Simulation summary

## GaP, Hf on the Ga site (HfGa), q = +1
r²SCAN results
off-center displacement of Hf: 0.00 angstrom

## 4H-SiC in P63mc, Hf on the C site (HfC), 4H polytype, hexagonal C site, charge state +2, Hf relaxed off-center, resembling a vacancy-interstitial pair
r²SCAN results
off-center displacement of Hf: 1.50 angstrom